We ran r²SCAN+rVV10 on the etch step (*CH2)SiF3 + HF(g) + NH3(g) → *CH3 + NH3(g) + SiF4(g) (HF breaking the last Si-C back bond, with NH3 as the proton's relay) on hydroxylated (101) face of α-cristobalite (SiO₂) bearing 4.9 Q³ silanols per nm² (1.63 nm² surface cell) (remark: not checked against measurements; a proton is already shared or passed in the adsorbed state) and found that its co-adsorption energy of both molecules before reaction (negative if bound) is -1.70 eV.